DFT results

a-InGaZnO₄ (cooling rate 3 K/ps), In atom (bonded to 5 O at 2.11 to 2.18 Å), defect-free, quenched sample 3
functional: HSE06 on r²SCAN geometries
remark: such values missed their lab check, which had only other elements; a learned potential made the glass
¹¹⁵In nuclear quadrupole coupling constant (C_Q): -132 MHz